Computed values

A two-dimensional structure of F<sub>2</sub>OPt [Pca2<sub>1</sub>, #29] (thickness 1 layer) was studied in HSE06+D3, where its electron affinity equals 8.05 eV.

The (110) surface of HgTe<sub>2</sub>Zn [I-42d, #122] (slab thickness = 8.9 Å) was studied in DFT-LDA, where its electron affinity equals 4.03 eV.

A two-dimensional structure of SSe<sub>3</sub>Sn<sub>2</sub> [Pmn2<sub>1</sub>, #31] (thickness 1 layer) was studied in rev-vdW-DF2 (remark: doubtful), where its electron affinity equals 5.45 eV.

The (100) surface of Ba2MgP2 [Cmc21] (4.4 Å film) was studied in hybrid DFT (HSE06), where its electron affinity equals 1.16 eV.

A sheet of Sb3AsSe6 [P21/m] (1 layer) was studied in vdW-DF2, where its electron affinity equals 4.65 eV.

Within hybrid DFT (HSE06), the (010) surface of AgInTe<sub>3</sub>Zn [Cm, #8] (slab thickness = 6.7 Å) is found to have an electron affinity of 3.84 eV.

Within hybrid DFT (HSE06), the (010) surface of GaAl2Sb3 [Cc] (6.5 Å film) is found to have an electron affinity of 4.67 eV.

Within DFT (PBEsol), a (100) slab of SrO<sub>2</sub> (strontium dioxide) (roughly 10 Å in thickness, outermost O sites occupied by S) is found to have an electron affinity of 3.37 eV.

Within HSE12s, a two-dimensional structure of H<sub>2</sub>LiN is found to have an electron affinity of 1.14 eV.

A sheet of W2S3Te [Cm] (1 layer) was studied in optB86b-vdW (remark: doubtful), where its electron affinity equals 4.42 eV.

The (110) surface of NaAlF4 [Cmcm] (3.5 Å film) was studied in hybrid DFT (HSE06), where its electron affinity equals 1.68 eV.

The (11-20) surface of Cd3ZnS2Te2 [P3m1] (8.5 Å film) was studied in PBEsol+D3(BJ), where its electron affinity equals 4.03 eV.

Within DFT (r2SCAN), the (11-20) surface of rock-salt stannous telluride [Fm-3m, #225] (slab thickness = 13.3 Å) is found to have an electron affinity of 4.00 eV. As measured, SnTe (cubic, Fm-3m) has an electron affinity of 4.5 eV (298 K).

The (001) surface of BiCa<sub>2</sub>Na<sub>3</sub>O<sub>6</sub> [Fddd, #70] (slab thickness = 14.9 Å) was studied in hybrid DFT (HSE06), where its electron affinity equals 1.92 eV.

Within DFT-LDA, a two-dimensional structure of O<sub>3</sub>Sn<sub>2</sub>Zn [Pmn2<sub>1</sub>, #31] (thickness 1 layer) is found to have an electron affinity of 3.56 eV.

A neutral Nb-on-Mo antisite defect (Nb<sub>Mo</sub>) (site 2 of 2) in a sheet of Mo<sub>2</sub>NbSe<sub>6</sub> (periodic cell with 27 atoms) was studied in HSE06+SOC (remark: doubtful), where its electron affinity equals 5.21 eV.